First-principles data

formula & space group & case & theory & remark & static permittivity & lab value \\
\hline
GePt₃Si₂TiZr₂ & Imm2 & applied [010]–[001] shear of +1.5% & PBEsol & - & 21.6 & - \\
MgCu2SiSe4 & Pmn21 & +6.75% shear strain between [010] and [100] & r2SCAN & doubtful & 9.1 & - \\
NaPSe₂ & R3̄m & - & PBEsol & doubtful & 146.6 & - \\
Ca₂H₄Pt & I4/mmm & - & PBEsol & doubtful: the k-mesh, or the interpolation on it, may be too coarse & 45.6 & - \\
Cs2SrZn2S4 & C2/m & - & PBEsol & - & 10.0 & - \\
AsLi₂O₄Tl & I4̄2m & - & r2SCAN+D4 & - & 11.8 & - \\
Be2Si2PAs3 & C2 & - & PBEsol & doubtful & 11.6 & - \\
scheelite-type ScVO4 & I41/a & -0.75% biaxial strain in the (001) plane & r2SCAN & - & 20.9 & - \\
BaTa₂O₆ (barium metatantalate) & P3̄1m & - & r2SCAN & - & 15.4 & BaTa2O6 (phase not stated): static permittivity 22 (film) \\
F₆LiRbZr & P312 & - & r2SCAN & - & 5.8 & - \\
Mg2CdZnS4 & Cm & - & PBEsol & - & 8.0 & - \\
O₁₂Pb₃Sr₄Zr & P1̄ & under biaxial strain of +1.6% in the (010) plane & r2SCAN & - & 28.8 & - \\